Calculated properties

Y2Au3Ga (Pmm2) / r²SCAN / hyperbolic window width 0.00 eV / absorptive part ε_2 of the interband dielectric function averaged from 800 to 2500 nm 40
CaNi2As2 (I4/mmm) / r²SCAN / hyperbolic window width 0.00 eV / absorptive part ε_2 of the interband dielectric function averaged from 800 to 2500 nm 18